DFT results

Crystal, System, Method, Remark, Result
third intermediate in the aqueous cleavage of the Si-N bond of Si(NH2)2F-NHSiH3 (a cluster model of silicon nitride) by water, "2 further explicit waters, in pure water, associative path; at this point: adduct", ωB97M-V/SMD//B3LYP-D4, -, WBI(Si–N_leaving) 0.46; intrinsic atomic orbital partial charge on the central silicon atom 1.82 e; IAO atomic charge on the departing N atom -0.96 e; Si–O Wiberg index for the newly created bond 0.78
Be-doped wurtzite ZnO with Be on 41.7% of cation sites, "0 GPa, Zn28Be20O48 quasirandom supercell, single configuration", PBEsol, not checked against measurements, lattice parameter a 3.001 Å; lattice parameter c 4.870 Å
"lone Ru adatom on the Ga-alloyed Ta(110) surface, with Ga in 25% of top-layer sites", -, r²SCAN+rVV10, the added element's arrangement is assumed, "closest Ta separation at the diffusion saddle point (lowest-barrier hop) 2.35 Å; height above the topmost atom of the clean surface at the saddle point of the lowest-barrier hop 1.73 Å; Bader charge at the transition state of the lowest-barrier hop -0.79 e; adatom local spin magnetic moment, magnitude, by Hirshfeld analysis at the saddle of the minimum-barrier hop 0.00 μ_B"
wurtzite GaN with Ca on 16.7% of the cation sites and Ge on 16.7% of the cation sites, "stress-free, one quasi-random Ga32Ca8Ge8N48 cell, single domain", r²SCAN+rVV10, not checked against measurements, "piezoelectric tensor component e33 0.86 C/m²; piezoelectric tensor component e31 -0.46 C/m²; piezoelectric tensor component e15 -0.32 C/m²; piezoelectric modulus e31,f of a laterally clamped film -0.76 C/m²"
amorphous SiO2 with 4.1 OH per nm², "Si atom (in Cl4HOSi2; bonded to O, Cl and Si, and to O of the surface) of the adsorbed product of the step O-Si(SiCl3)Cl2* + H2O → O-Si(SiCl3)Cl(OH)* + HCl (earlier: Si2Cl6 binds at O-H and loses Cl as HCl; SiCl3 = trichlorosilyl), coverage 0.69 per nm²", r²SCAN ΔSCF on r²SCAN+rVV10 geometries, "its lab check passed, but had no case like this; one small patch, and a learned potential made the glass; the surface is metastable, as it has a lower form; the product may have lower forms", "Si 2p3/2 BE (vs. E_vac of the adsorbate-free surface, one-point calibration to experiment) 108.06 eV; Si 2p3/2 BE shift from the substrate signal -0.80 eV; initial-state Si 2p3/2 chemical shift referenced to the substrate signal -0.41 eV; screening component of the substrate-referenced silicon 2p3/2 binding-energy shift -0.39 eV"
a-Ta2O5, "reaction Ta-O + H2O → Ta-OH + H-O of one molecule with one Ta-O bond, in the final state, for one site chosen for a low-lying TS (bond length 1.85 Å, attacked Ta neighbors: 5 O, leaving O neighbors: 2 Ta, Ta–O–Ta angle: 134°)", r²SCAN+rVV10, a learned potential made the glass; other bonds change too; the attacked bond doesn't fully break, r(Ta_attacked–O_leaving) 2.02 Å; r(Ta_attacked–O_molecule) 2.11 Å; O(molecule)–H(transferred) distance 2.35 Å; distance between the leaving O and the transferred H 0.98 Å
neutral Au atom interacting with a neutral Pb atom in vacuum, "spin-polarized (unrestricted), lowest state found", scalar-relativistic LDA, unlike r2SCAN's, number of excess majority-spin electrons at a distance of 1.5 Å 1
graphite(0001) surface, "one impact of a neutral 14 eV Ar atom, polar angle of incidence 60°, impact parameters of 1.80 Å and 0.95 Å with respect to two first-layer C atoms, surface temperature 0 K, depth counted downward from the top host atom", r²SCAN molecular dynamics, "one trajectory, not a mean", slab kinetic energy at 49.2 fs 1.07 eV; slab kinetic energy at 51.1 fs 1.25 eV; slab kinetic energy at 70.2 fs 1.83 eV; slab kinetic energy at 89.4 fs 2.07 eV; slab kinetic energy at 108.4 fs 1.68 eV; slab kinetic energy at 127.5 fs 1.79 eV